crystal; space group; case; functional; remark; result
ordered PtI0.75Br2.25; #1; -; PET-OMat-S+D3(BJ) (machine-learned potential); -; "arithmetic mean of the Voigt and Reuss shear moduli 14.01 GPa; Hill-averaged Young's modulus 35.13 GPa; largest normal-mode wavenumber at the simulation cell's Brillouin-zone center 223.2 cm-1; mixing energy relative to PtI3 and PtBr3 in the C2/c structure -12.53 meV atom⁻¹; Hill-averaged Poisson ratio 0.254; vL (polycrystal) 2.474 km/s"
Bi2AlZr3Hf3; #189; neutral Zr on the Bi site (Zr_Bi), 27-atom supercell, elemental reference states; MACE-MPA-0 (machine-learned potential); -; E_form 2.0 eV
ordered NbAs0.5P0.5; #8; -; r2SCAN; -; heat of formation -0.9 eV/atom
AgCoRu6; #123; Au substitutional on Ag (Au_Ag), 1-in-4 replacement; optB86b-vdW; doubtful: it includes the strain energy of another functional's geometry; substitution energy E_sub -0.7 eV
MoNb2Se2Te4; #156; S substitutional on Se (S_Se) (site 1 of 2), 1-in-8 replacement; rev-vdW-DF2; doubtful: it includes the strain energy of another functional's geometry; substitution energy E_sub -0.3 eV
Mo2TaSi6; #12; (1 0 0) surface, t_film = 11.8 Å; vdW-DF3-opt1; -; E_vac − EF 5.0 eV
Bi3Sn2In5Au5; #160; -; PBEsol; -; heat of formation -0.1 eV/atom
Mn2AlSi; P4/mmm; (110) surface, 8.1 Å film; PBEsol+DMFT; -; calculated bandgap 0.0 eV